Computed values

clean silicon (001) 2×1 surface under an equibiaxial in-plane strain of −1.5%, reaction Ge (adatom) + Si (top layer) → Ge (top layer) + Si (adatom) (incorporation of an adatom), slab model with a 2.29 nm² lateral cell by r2SCAN+rVV10 → mean Ge–host bond length (Ge as an adatom) 2.47 Å, mean bond length ⟨d(Ge–host)⟩ for Ge in the first surface layer 2.45 Å